Simulation summary

At the r2SCAN level, SrMgGe in Pnma (at 600 K) shows a lattice thermal conductivity (a) of 1.6 W/(m K), a lattice thermal conductivity (b) of 1.9 W/(m K) and a lattice thermal conductivity (c) of 1.3 W/(m K). At the r2SCAN level, monoclinic GaAlO3 in C2/m shows a band edge's slope at 300 K (valence edge at a fixed lattice) of 0.32 meV/K, a band edge's zero point shift (valence edge at a fixed lattice) of 378 meV and a band edge's shift at 300 K (valence edge at a fixed lattice) of 420 meV. At the r2SCAN+U level, LiFe(AsO4)(OH) in P-1, No. 2 shows a magnetic moment of 0.00 μB/atom. According to r2SCAN with spin–orbit coupling, BaSn2O3 in Imma (remark: The undoped crystal's own electrons and holes change the coefficient by 10 μV/K or more up to 10¹⁸ per cm³ at 900 K, and the second set's often at heavier doping and lower temperature too. Those values hang on the gap, and on giving electrons and holes the same relaxation time. r2SCAN usually makes a gap too narrow. HSE06 gives these bands a gap of 1.28 eV) has a undoped Seebeck coefficient (600 K) of -152 μV/K and a undoped Seebeck coefficient (900 K) of -104 μV/K. According to HSE06 with spin–orbit coupling, holes in K2Cd2O3 in P21/c, No. 14 has a highest power factor over relaxation time (300 K) of 11 ×10¹⁰ W/(m K² s), a highest power factor over relaxation time (600 K) of 24 ×10¹⁰ W/(m K² s) and a highest power factor over relaxation time (900 K) of 29 ×10¹⁰ W/(m K² s). At the r2SCAN level, IrGeP in Pmn21, No. 31 shows a vibrational free energy (50 K) of 44 meV/atom, a vibrational free energy (100 K) of 42 meV/atom, a vibrational free energy (200 K) of 29 meV/atom, a vibrational free energy (298 K) of 7 meV/atom, a vibrational free energy (600 K) of -102 meV/atom and a vibrational free energy (1000 K) of -305 meV/atom. According to r2SCAN+U, MnP2O6 (manganese(II) metaphosphate) in C2/c, No. 15 (T = 300 K) has a median speed (heat carriers along the best direction) of 2.8 km/s and a median lifetime (heat carriers along the best direction) of 1.4 ps. According to PBEsol, Fe2Zn in P-3m1, No. 164 has an electron phonon coupling lambda (carriers by spin, minority) of 0.15 and a transport electron phonon coupling (carriers by spin, minority) of 0.14. According to r2SCAN+U, MnGe2F6 in P21/c, No. 14 (T = 300 K) has a cubic forces at classical thermal displacements percent of harmonic of 23, a four phonon percent of heat carrying phonons scattering of 24 and a tunnelling percent of conductivity of 37. At the r2SCAN level, Pd3B in Pnma (remark: without LO-TO splitting) shows a highest zone-center phonon of 542 cm-1. According to r2SCAN, the Sr 3d core level of Sr6Se5S in C2/m, No. 12 (reference: strontium, in space group 225) has a binding energy from the valence band top of 132.38 eV, a binding energy shift of -1.82 eV, an initial state part of the shift of -3.08 eV and a screening part of the shift of 1.26 eV. According to r2SCAN, SrIn2O4 in Pnma (at 300 K) has a median free path (heat carriers) of 34 nm, a median speed (heat carriers) of 2.9 km/s and a median lifetime (heat carriers) of 10 ps. At the r2SCAN with spin–orbit coupling level, electrons in MgMo3S4 in P-1, No. 2 (remark: The undoped crystal's own electrons and holes change the coefficient by 10 μV/K or more up to 10¹⁸ per cm³ at 900 K, and the second set's often at heavier doping and lower temperature too. Those values hang on the gap, and on giving electrons and holes the same relaxation time. r2SCAN usually makes a gap too narrow. HSE06 gives these bands a gap of 1.89 eV) shows a Seebeck coefficient at 300 K (doping 1e+18 per cm³) of -610 μV/K, a Seebeck coefficient at 300 K (doping 1e+19 per cm³) of -414 μV/K, a Seebeck coefficient at 300 K (doping 1e+20 per cm³) of -229 μV/K and a Seebeck coefficient at 300 K (doping 1e+21 per cm³) of -77 μV/K. At the r2SCAN+rVV10 level, Ba2TaAs3 in Cmcm, No. 63 (T = 600 K) shows a median free path (heat carriers) of 8.2 nm, a median speed (heat carriers) of 1.8 km/s and a median lifetime (heat carriers) of 4.7 ps. According to r2SCAN+rVV10, CaMgTe2 in R-3m, No. 166 has a calculated least direct gap with spin-orbit coupling of 2.87 eV. According to HSE06 with spin–orbit coupling, holes in Sr4SnSe5 in I4, No. 79 has a Seebeck coefficient at 900 K (doping 1e+18 per cm³) of 673 μV/K, a Seebeck coefficient at 900 K (doping 1e+19 per cm³) of 474 μV/K, a Seebeck coefficient at 900 K (doping 1e+20 per cm³) of 274 μV/K and a Seebeck coefficient at 900 K (doping 1e+21 per cm³) of 59 μV/K.